## Cs$_4$TlBi$_3$ (Pmm2), neutral Tl$_\text{Bi}$ defect (site 2 of 3), periodic cell with 32 atoms
LDA results
density of states within about 0.4 eV of the Fermi energy: 0.478 states/eV per atom

## (110) La$_2$RuPd surface (Fm-3m), t$_{film}$ = 7.5 Å
PBEsol results
E$_{surf}$: 1.02 J/m^2

## anti-NiAs-type niobium nitride, Se$_\text{N}$ defect, 1-in-18 replacement
vdW-DF3-opt1 results
energy of substitution: 5.85 eV

## (001) RuAl$_{12}$ surface (Im-3), t$_{film}$ = 3.7 Å
r2SCAN results
E$_{surf}$: 1.21 J/m^2

## HfRhSi (Pnma)
PBEsol results
density of states within about 0.4 eV of the Fermi energy: 0.609 states/eV per atom

## LaY2In3 (P4/mmm), (110) surface, 8.0 Å film
r2SCAN results
remark: doubtful: the cells may differ in a second way, such as a distortion that only some of them made, so their differences needn't come from the stated change
density of states within about 0.2 eV of the Fermi energy: 1.053 states/eV per atom

## (110) NbCo$_2$Al$_3$ surface (P4/mmm), t$_{film}$ = 4.0 Å
PBEsol results
work function φ: 4.56 eV

## (001) AuCu$_3$In surface (Imma), t$_{film}$ = 12.7 Å
PBEsol results
work function φ: 4.35 eV

## ordered MoS$_{1.25}$Se$_{0.5}$Te$_{0.25}$ (Pm), 2D sheet, 2-layer-thick film
HISS results
theoretical E$_g$^dir: 1.566 eV

## CsRbK2Pd2Te4 (C2)
r2SCAN results
remark: doubtful
electron effective mass m*: 0.48 mₑ

## Zn$_6$S$_5$Te (C2), neutral Vac$_\text{S}$ defect (site 3 of 3), periodic cell with 36 atoms
DD-r²SCANH+SOC results
theoretical largest energy gap near the Fermi level: 3.251 eV
theoretical energy gap between occupied and unoccupied states: 3.251 eV

## K$_2$Li$_2$ZrTe$_4$ (C2), Y$_\text{Zr}$ defect, 1-in-4 replacement
vdW-DF2 results
remark: doubtful: it includes the strain energy of another functional's geometry
energy of substitution: 0.08 eV

## Ag2CuVTe4 (P-42m)
HSE06 results
median optical transition energy: 4.000 eV

## V2MoPd (P4/mmm), (110) surface, 6.5 Å film
r²SCAN+SOC results
density of states within about 0.2 eV of the Fermi energy: 0.947 states/eV per atom

## SbAgSe2 (R-3m)
PBEsol results
theoretical E$_g$: 0.00 eV
observed: SbAgSe2 (rocksalt (B1), Fm-3m): band gap = 0.6 eV

## La2Se3 (P21/m), (110) surface, 11.3 Å film
HISS results
theoretical E$_g$: 2.26 eV
observed: bulk La2Se3 (I-43d): band gap = 2.3 eV

## LaY$_5$Al$_4$ (P4/mmm)
PBEsol results
compression modulus: 53 GPa

## tribarium tungstate (Ba$_3$WO$_6$) (P2$_1$/c)
r²SCAN50 results
theoretical largest energy gap near the Fermi level: 7.436 eV
theoretical energy gap between occupied and unoccupied states: 7.436 eV

## ordered GdPd$_2$Si$_{0.5}$Ge$_{1.5}$ (Amm2)
HSE06 results
ΔE$_f$: -0.96 eV per atom

## Cu5AsSe6 (C2/m)
r2SCAN results
a: 6.403 Å
b lattice parameter: 10.94 Å
c-axis lattice parameter: 6.389 Å

## (10-10) Li$_3$NdBi$_2$ surface (P-3m1), t$_{film}$ = 4.0 Å
PBEsol+SOC results
E$_{surf}$: 0.84 J/m^2

## (010) Ag$_5$Sn surface (Cmmm), t$_{film}$ = 12.1 Å
vdW-DF2 results
density of states within about 0.2 eV of the Fermi energy: 0.392 states/eV per atom

## La$_3$Pt$_2$In$_3$ (P-62m)
HISS results
density of states within about 0.4 eV of the Fermi energy: 0.492 states/eV per atom

## LaScC (Pmmn), (010) surface, 13.7 Å film
HSE06 results
theoretical E$_g$: 0.00 eV